Task: estimate the r2SCAN+U result for Rb3Mn2Pd2F12 [#25].
Answer: V/N 16 A^3/atom